ωB97X-D3(BJ) predicts that gaseous LaCl3⁻ (doublet, anion of: lanthanum trichloride) has a vibrational wavenumber in the harmonic approximation (mode 1 out of 6, lowest first) of 42 cm-1, a vibrational wavenumber in the harmonic approximation (mode 2 out of 6, lowest first) of 63 cm-1, a vibrational wavenumber in the harmonic approximation (mode 3 out of 6, lowest first) of 69 cm-1, a vibrational wavenumber in the harmonic approximation (mode 4 out of 6, lowest first) of 274 cm-1, a vibrational wavenumber in the harmonic approximation (mode 5 out of 6, lowest first) of 290 cm-1 and a vibrational wavenumber in the harmonic approximation (mode 6 out of 6, lowest first) of 291 cm-1. r2SCAN+rVV10 predicts that CF3COOH adsorbed on Ru(0001), with a quarter layer of O in hcp hollows (2×2) (coverage 0.99 per nm², intact) has a shortest O-Ru bond length between adsorbate and surface of 2.15 Å, a minimum H···O distance of the O–H···O hydrogen bonds donated by the adsorbate of 1.50 Å, a largest change in O-H bond length on adsorption of 0.059 Å, a largest change in C-O bond length on adsorption of -0.049 Å and a largest change in C-F bond length on adsorption of -0.004 Å. ωB97M-V/C-PCM//B3LYP-D4 gives Si–O bond scission by water in the aqueous phase for silicon oxynitride modeled as the Si(NH2)(OH)2-OSiH3 cluster (associative pathway in pure water, 3 extra explicit H2O) (remark: this method missed its lab check) a reactant-complex free energy at 25 °C, referenced to the free reactants of 9.6 kJ mol⁻¹, a relative Gibbs free energy of TS1 (Si-O bond forming and 2 H transfers, 25 °C, separated reactants set to zero) of 61.1 kJ mol⁻¹, a G_rel of the intermediate (adduct, 25 °C, separated reactants as reference) of -5.8 kJ mol⁻¹, a relative free energy of TS2 at 25 °C (Si-O cleavage, separated reactants taken as zero) of 64.8 kJ mol⁻¹ and a ΔG(separated reactants → product complex) at 25 °C of 19.2 kJ mol⁻¹. PBE0-D3(BJ)//ωB97X-D3(BJ) predicts that the gas-phase dissociation GaMe2(OSiMe3) → GaMe(OSiMe3) + CH3 (remark: not checked against measurements) has a ΔE_diss(0 K) of 3.08 eV. r2SCAN with spin–orbit coupling + Boltzmann transport with a constant mean free path predicts that Ga2Rh3La (#191) (r²SCAN geometry) (remark: the same calculation in r2SCAN missed its lab check; may not be converged; so anisotropic that a polycrystal's value can lie far from the mean) has an apparent Hall density at T = 295 K based on the magnitude of the average RH of 2.10 ×10²² cm⁻³ and a Hall-effect mobility at 295 K per nm of carrier mean free path of 2.57 cm² V⁻¹ s⁻¹. TASK on r2SCAN geometries predicts that GaN (hexagonal, P63mc) with 6.25% Ge occupancy on the Ga site (2.7×10²¹ cm⁻³) (periodically repeated neutral dopants, lattice constants fixed at the undoped r2SCAN values, no SOC) (remark: the same calculation in HSE06 missed its lab check) has a m_opt,∥c (undoped host, RBA, matched electron concentration) of 0.557 m_e and an optical effective mass perpendicular to the c axis (undoped host, rigid bands, same electron concentration) of 0.629 m_e. PBEsol on r2SCAN+rVV10 geometries predicts that perovskite SrTiO3 ((110) film at 0% biaxial strain, space group R3c, pseudocubic axes a ≤ b) (remark: not checked against measurements; its symmetry isn't settled) has an average BEC of Sr along a of 2.55 e, an avg. Sr Born effective charge (BEC, bb component) of 2.55 e, a Born effective charge along c averaged over all Sr ions of 2.55 e, an average BEC of Ti along a of 7.16 e, an avg. Ti Born effective charge (BEC, bb component) of 7.15 e and a Born effective charge along c averaged over all Ti ions of 7.18 e. PBEsol ΔSCF on HSE06 geometries predicts that a Si atom (bonded to 4 N at 1.74 to 1.80 Å; 6.8 Å into the amorphous Si3N4 from the interface) in a stack of SiO2/Si3N4 stack (remark: atoms' shifts narrowly missed their lab check; one small model of the interface; the frozen core made Si's shifts 12% too large in test molecules) has a Si 2p binding energy shift relative to the average inside the amorphous Si3N4 of 0.28 eV, an initial-state shift ΔEB of the Si 2p level relative to its mean in the interior of the amorphous Si3N4 of 0.36 eV and a final-state contribution to the Si 2p core-level shift relative to the mean line inside the amorphous Si3N4 of -0.08 eV. PBE0-D3(BJ)//ωB97X-D3(BJ) predicts that the gas-phase electron-impact dissociative ionization e + SnHBr2 → SnHBr⁺ + Br + 2e (remark: not checked against measurements) has a reaction threshold energy from thermochemistry at 0 K of 10.89 eV. RPBE//rev-vdW-DF2 gives scission of AlCl2I* into AlCl2* and I* on γ-TiAl(110) terminated by Al (remark: this method puts whole depositions too far uphill) a reaction energy relative to isolated adsorbed species, without coadsorbate interactions of -0.03 eV. PBEsol on rescaled r2SCAN geometries predicts that a free-standing 0.98 nm diameter [110] nanowire of TiN (#225) (Ti12N12 per period, 24 atoms in total) (remark: a lower magnetic state may have been missed) has a maximum atomic magnetic moment of 0.49 μ_B, a lowest site magnetic moment (largest moment taken as positive) of -0.49 μ_B and a sum of local magnetic moments per 24-atom cell of 0.00 μ_B. r2SCAN+rVV10 gives the etch step (*O)3Si(OH) + H3PO4(g) → (*O)2Si(OH)(OPO(OH)2) + *OH (H3PO4 breaking the Si-O back bond) on α-cristobalite SiO2 cut along the (101) plane and hydroxylated to 4.9 Q³ Si–OH groups per nm² (1.63 nm² surface cell) a ΔZPE‡ (relative to the adsorbed state) of -0.01 eV, a zero-point energy correction to the TS energy with respect to the isolated reactants of 0.06 eV, a ZPE correction to E_ads (before reaction) of 0.07 eV and a ZPE correction to the reaction energy (separated reactants → product) of 0.07 eV.